Calculated properties

monoclinic Pb2CdSnCl8 (P2/m, monoclinic) was studied in HSE06, where its calculated band gap equals 3.5 eV.
monoclinic Sc8PtZn2 (C2/m, monoclinic) was studied in r²SCAN, where its nearest neighbours (Sc–Zn) equals 2.67 Å and its nearest neighbours (Sc–Pt) equals 2.72 Å.
CsNi(CN)2Cl (I4/mmm) was studied in r²SCAN, where its bulk modulus equals 36 GPa.
Within r²SCAN, trigonal LiMnPuO6 (P-31c, trigonal) is found to have a volume of 12 Å³ per atom.
Within r²SCAN+U, monoclinic Ac2ScMoO6 (P2_1/c, monoclinic) is found to have a distance to the next valence band of its spin of 0.13 eV.
Within r²SCAN+rVV10, rhombohedral CaMgIn2Cl6 (R-3, rhombohedral) is found to have an electrons per atom (filled shells, In 5s) of 2.0, a band centre from the valence band top (filled shells, In 5s) of -1.73 eV, an electrons per atom (filled shells, In 5p) of 0.7, an electrons per atom (filled shells, Cl 3p) of 5.7 and a band centre from the valence band top (filled shells, Cl 3p) of -2.45 eV.
Ag2BiMnS4 (Pmn21) was studied in r²SCAN (remark: metallic, and in good metals electrons carry most of the heat), where its bulk over shear modulus equals 5.60, its longitudinal sound speed equals 3.30 km/s, its transverse sound speed equals 1.25 km/s, its mean sound speed equals 1.42 km/s, its Debye temperature equals 146 K and its minimum lattice thermal conductivity equals 0.39 W/(m K).
Within r²SCAN, tetragonal ScMgHf (P4/nmm, tetragonal) is found to have a states at the Fermi level per eV per atom of its element (Sc 3d) of 0.79 and a states at the Fermi level per eV per atom of its element (Hf 5d) of 0.81.
orthorhombic ScZr3Co4 (Pmmm, orthorhombic) was studied in r²SCAN, where its site moments (Sc) equals -0.27 μB.
TaMn2FeC (P4/mmm) was studied in r²SCAN, where its log moment slope with log volume equals 2.95 and its hydrostatic bulk modulus equals 217 GPa.
Within r²SCAN, cubic Y6Mg23 (Fm-3m, cubic) is found to have a colour CIELAB (L*) of 86, a colour CIELAB (a*) of -2, a colour CIELAB (b*) of -1 and a colour CIELAB (C*) of 2.
trigonal K2Mg2Ge2O7 (P-31m, trigonal) was studied in r²SCAN, where its volume equals 12 Å³ per atom.
Within r²SCAN, tetragonal Ba3CaB24 (P4/mmm, tetragonal) is found to have an absorption of a small sphere in water (400 to 700 nm) of 4.8 μm²/μm³ and an absorption of a small sphere in water (700 to 1350 nm) of 0.11 μm²/μm³.
Within r²SCAN, rhombohedral Sc4Ni2IrCu (R-3m, rhombohedral) is found to have an interband ε2 (3 eV) of 7.5 and an interband ε2 (5 eV) of 9.5.
TbDyAg2O4 (P-3m1) was studied in r²SCAN, where its volume equals 17 Å³ per atom.
Within r²SCAN+rVV10, monoclinic Tl2Cu2PuSe4 (C2/m, monoclinic) is found to have a sizes of spin moments (with spin-orbit coupling, Pu) of 4.11 μB.
Within r²SCAN, LaYPdAu (Amm2) is found to have a bulk modulus of 79 GPa.
tetragonal Cs2CaYbAs2 (P-4m2, tetragonal) was studied in r²SCAN+rVV10, where its absorption of a small sphere in water (400 to 700 nm) equals 3.6 μm²/μm³ and its absorption of a small sphere in water (700 to 1350 nm) equals 2.8 μm²/μm³.
Within r²SCAN, orthorhombic Np2Au3Al4Si2 (Cmmm, orthorhombic) is found to have a calculated band gap of 0.0 eV.
monoclinic Ca(HSeO4)2·H2O (P2_1/c, monoclinic) was studied in r²SCAN+rVV10 shifted to the HSE06 gap, where its refractive index at 589 nm (along b) equals 1.69, its refractive index at 589 nm (at 20° from c) equals 1.69 and its refractive index at 589 nm (at 18° from a) equals 1.73.
Sr6Zn5Ga (Cmmm) was studied in r²SCAN, where its plasma frequency equals 3.60 eV, its rms Fermi velocity equals 4.62 ×10⁵ m/s, its resistivity times mean free path equals 19.7 ×10⁻¹⁶ Ω m², its lowest plasma frequency equals 3.51 eV, its highest plasma frequency equals 3.65 eV and its resistivity times mean free path along best axis equals 18.9 ×10⁻¹⁶ Ω m².
Within r²SCAN, tetragonal ScNi2Al2 (P4/nmm, tetragonal) is found to have an absorption of a small sphere in water (400 to 700 nm) of 20 μm²/μm³ and an absorption of a small sphere in water (700 to 1350 nm) of 5.7 μm²/μm³.
Within r²SCAN, orthorhombic Mg2In (Pnma, orthorhombic) is found to have a width of hyperbolic range of 0.00 eV and a mean interband ε2 from 800 to 2500 nm of 74.
Within r²SCAN, ZrTiB4 (Immm) is found to have a states at the Fermi level of 0.11 per eV per atom.
Within r²SCAN+rVV10, NiRhSe4 (P2/m) is found to have a bulk modulus of 66 GPa.
Within r²SCAN+rVV10, monoclinic HgZn2Cl6 (C2/c, monoclinic) is found to have a field gradient Vzz (Zn) of -1.55 ×10²¹ V/m², a field gradient's asymmetry (Zn) of 0.94, a quadrupole coupling size (Zn) of 4.56 MHz and a highest NQR line (Zn) of 1.22 MHz.
inverse perovskite Dy3InN was studied in r²SCAN, where its electrons per atom (filled shells, N 2p) equals 4.1 and its band centre from the Fermi level (filled shells, N 2p) equals -3.96 eV.
Within r²SCAN, tetragonal Ti5Fe4Ni (P4/mmm, tetragonal) is found to have a states at the Fermi level of 0.49 per eV per atom.
tetragonal Ba2IrGa7 (P-4m2, tetragonal) was studied in r²SCAN, where its nearest neighbours (Ga–Ga) equals 2.56 Å, its nearest neighbours (Ir–Ga) equals 2.56 Å and its nearest neighbours (Ba–Ir) equals 3.44 Å.
Within r²SCAN+rVV10, monoclinic Sr6Se5 (C2/m, monoclinic) is found to have a shear modulus of 26.1 GPa, a Young's modulus of 64.0 GPa, a Poisson ratio of 0.23, a density of 4.22 g/cm³, a hydrostatic bulk modulus of 39.0 GPa and a universal anisotropy index of 0.36.
orthorhombic strontium aluminum fluoride (P2_12_12_1, orthorhombic) was studied in r²SCAN, where its electrons per atom (filled shells, Al 3p) equals 0.5, its band centre from the valence band top (filled shells, Al 3p) equals -3.17 eV, its electrons per atom (filled shells, F 2p) equals 5.7 and its band centre from the valence band top (filled shells, F 2p) equals -1.71 eV.
Within r²SCAN with spin–orbit coupling, orthorhombic HfSnSe3 (Pnma, orthorhombic) is found to have a r2SCAN gap with the coupling of 1.01 eV.